Calculated properties

- interstitial H near the interface of amorphous ZrO2 on amorphous Al2O3, 0.3 Å into the amorphous Al2O3 from interface 2, bonded to 1 O at charge +1, bonded to 2 Zr at charge -1: hybrid DFT (HSE06) (remark: one site in one model; its depth differs with its charge) spin-only total magnetic moment of the supercell, charge state +1 0.00 μB, length of the shortest bond formed by the H atom, with O, charge state +1 0.963 Å, q$_{IAO}$(H), charge state +1 0.40 e
- interstitial H near the interface of Si2N2O on Si(001), 0.5 Å into the Si from interface 1, bonded to 1 Si at charge +1, bonded to 1 Si at charge -1: hybrid DFT (HSE06) (remark: one site in one model) spin-only total magnetic moment of the supercell, charge state +1 0.00 μB, length of the shortest bond formed by the H atom, with Si, charge state +1 1.503 Å, q$_{IAO}$(H), charge state +1 -0.16 e
- C vacancy near the interface of SiO$_2$ on the (1$\bar{1}$00) face of 4H-SiC, site coordinated to 4 Si in the 4H-SiC layer, at a distance of 2.1 Å from interface 2: hybrid DFT (HSE06) (remark: one site in one model) spin-only total magnetic moment of the supercell, charge state -1 1 μB, smallest Si-Si interatomic distance across the vacant site (charge state -1) 2.39 Å, max. Hirshfeld spin per atom (Si, q = -1) 0.25 μB
- interstitial H near SiO$_2$ on polar GaN faces, 1.5 Å into the amorphous SiO2 from interface 1, the Ga face, (0001), of GaN against SiO2, bonded to 1 O at charge +1, bonded to 1 Ga at charge -1: hybrid DFT (HSE06) (remark: one site in one model; the H stays a proton, with its electrons on the stack's own atoms) spin-only total magnetic moment of the supercell, charge state 0 1 μB, length of the shortest bond formed by the H atom, with O, charge state 0 0.975 Å, q$_{IAO}$(H), charge state 0 0.43 e, max. Hirshfeld spin per atom (Ga, q = 0) 0.52 μB
- near-interface oxygen vacancy in a-ZrO$_2$/a-SiO$_2$, layer: amorphous ZrO$_2$, distance from interface 2: 4.7 Å, bonded atoms: 2 Zr: hybrid DFT (HSE06) (remark: one site in one model) spin-only total magnetic moment of the supercell, charge state +1 1 μB, smallest Zr-Zr interatomic distance across the vacant site (charge state +1) 4.62 Å, max. Hirshfeld spin per atom (Zr, q = +1) 0.53 μB
- near-interface O vacancy with 2 N substituted for 2 O beside it, for amorphous HfO$_2$ on amorphous SiO$_2$, 0.3 Å deep in a-HfO$_2$, measured from interface 1: hybrid DFT (HSE06) (remark: one site in one model; involves a charge at which two N have bonded as N2 or its anion; the defect moves or rebonds away from this site) spin-only total magnetic moment of the supercell, charge state +6 0.00 μB
- interstitial Si near the interface of Si4O5N2 on Si(001), 1.6 Å on the Si side of interface 1, coordinated by 5 Si at charge +2 and by 4 Si at charge -1: hybrid DFT (HSE06) (remark: one site in one model; the defect moves or rebonds away from this site; its depth differs with its charge) spin-only total magnetic moment of the supercell, charge state +2 0.00 μB, length of the shortest bond formed by the Si atom, with Si, in the +2 charge state 2.380 Å, q$_{IAO}$(Si), charge state +2 0.01 e
- O vacancy with added 2 H near the interface of Hf0.5Zr0.5O2/SiO2 on Si(001), 0.1 Å into the amorphous SiO2 from interface 2, the first interface of SiO2 with Hf0.5Zr0.5O2: hybrid DFT (HSE06) (remark: one site in one model) spin-only total magnetic moment of the supercell, charge state 0 0.00 μB
- C dangling bond (backed by three Si) with added OH near the interface of Al2O3 on 4H-SiC(0001), 1.1 Å from the Al$_2$O$_3$/4H-SiC(000$\bar{1}$) C-face interface (interface 2), on the 4H-SiC side: hybrid DFT (HSE06) (remark: one site in one model; the passivant also bonds to other atoms; its depth differs with its charge) spin-only total magnetic moment of the supercell, charge state 0 0.00 μB
- O vacancy–H complex near the amorphous Al$_2$O$_3$/bixbyite In$_2$O$_3$(001) interface, 0.0 Å deep in a-Al$_2$O$_3$, measured from interface 2: hybrid DFT (HSE06) (remark: one site in one model; the passivant doesn't stay bonded at the defect) spin-only total magnetic moment of the supercell, charge state +3 0.00 μB, length of the shortest bond formed by the H atom, with O, charge state +3 0.982 Å, q$_{IAO}$(H), charge state +3 0.39 e
- P on Si's site with added H near the interface of HfO2/SiO2 on Si(001), distance from interface 1 2.1 Å, within Si, upper (001) face adjoining SiO$_2$: hybrid DFT (HSE06) (remark: one site in one model) spin-only total magnetic moment of the supercell, charge state 0 0.00 μB
- Mn adatom defect in free-standing monolayer MoS$_2$ (2H phase): hybrid DFT (HSE06) (remark: may be a broken-symmetry spin state; such sites, shapes and spins missed their lab check) total magnetic moment (spin only) in charge state 0 5 μB
- In_Hf defect near the interface between amorphous HfO$_2$ and the amorphous InGa$_3$Zn$_2$O$_8$ beneath it, layer: amorphous HfO$_2$, distance from interface 2: 5.7 Å, bonded atoms: 7 O: hybrid DFT (HSE06) (remark: one site in one model) spin-only total magnetic moment of the supercell, charge state +1 0.00 μB, length of the shortest bond formed by the In atom, with O, charge state +1 2.045 Å, q$_{IAO}$(In), charge state +1 1.18 e
- a Si dangling bond (backed by two Si and one O) with added O near the interface of SiO2 on Si0.75Ge0.25(001) strained to Si, 0.8 Å into the Si0.75Ge0.25 from interface 2: hybrid DFT (HSE06) (remark: one site in one model; the passivant also bonds to other atoms) spin-only total magnetic moment of the supercell, charge state +1 0.00 μB, length of the shortest bond formed by the O atom, with Si, charge state +1 1.659 Å, q$_{IAO}$(O), charge state +1 -0.89 e